r²SCAN+SOC gives In substituting for Ga (11-fold site) in YZnGa5 in P4/mmm (1 in 20) a DOS near E<sub>F</sub> (about ±0.4 eV) of 0.325 states/eV per atom.
r2SCAN meta-GGA predicts that neutral antisite scandium on the yttrium sublattice (site 2 of 3) in Y<sub>3</sub>Sc<sub>2</sub>GaN<sub>6</sub> (yttrium scandium gallium nitride) in Cm (36-atom cell, from the pure elements) has a formation energy E<sub>f</sub> of -0.20 eV.
PBEsol+U gives the (010) face of Sc<sub>2</sub>MnNiO<sub>6</sub> (scandium manganese nickel oxide) in P2<sub>1</sub>/c (5.3 Å film) (remark: not the ground state) a net spin moment of 0.50 μB/atom.
r²SCAN+D3(BJ)-ATM gives a chlorine-on-nitrogen substitution (next to 2 Hf and 4 Sc) in Sc<sub>5</sub>Hf<sub>3</sub>N<sub>8</sub> (scandium hafnium nitride) in R-3m (1 in 16) a DOS near E<sub>F</sub> (about ±0.4 eV) of 0.235 states/eV per atom.